a-SiO₂ with OH coverage of 4.1 nm⁻², N atom (in a molecule with no bond to the surface; bonded to 2 C and Zr; accepting an H bond from O; one of 4 alike) of intact adsorbed Zr(NEtMe)4, surface coverage 0.69 nm⁻² by HSE06 ΔSCF on r2SCAN+rVV10 geometries (remark: not checked against measurements; one small patch, and a learned potential made the glass; the surface is metastable, as it has a lower form; at best metastable, as a reacted form is lower) -> N 1s core-level shift (CLS) referenced to N bonded to 2 C and Zr in a free Zr(NMeEt)4 molecule 0.79 eV